DFT results

| compound | space group | theory | remark | formation energy [eV/atom] |
|---|---|---|---|---|
| In3NbO7 | C222_1 | DFT-PBEsol | - | -1.94 |
| Be3Hg2S3Te2 | I-4m2 | DFT-r2SCAN | - | -0.49 |
| W2Ru5Cu | Amm2 | MACE-MPA-0 (machine-learned potential) | - | 0.04 |
| V7Cu | Im-3m | DFT-HSE06 | - | 0.08 |
| TiNi6Ge | P4/mmm | PET-OMat-S (machine-learned potential) | - | -0.38 |
| Pt6NiBi | P4/mmm | AM05 | doubtful: it includes the strain energy of another functional's geometry | -0.01 |
| Au6Ag5 | Immm | DFT-r2SCAN | - | -0.03 |
| ZrFeGa5 | P4/mmm | DFT-r2SCAN | - | -0.34 |